First-principles data

Q: What does r2SCAN meta-GGA give for NiAl₂S₄ [P4₁22]?
A: The distance to the next valence band of its spin is 0.00 eV.

Task: estimate the r2SCAN+rVV10 shifted to the HSE06 gap result for MgSO4·5H2O [P-1].
Answer: refractive index at 589 nm (at 7° from c) 1.50, refractive index at 589 nm (at 12° from b) 1.51 and refractive index at 589 nm (nearly perpendicular to the bc plane) 1.52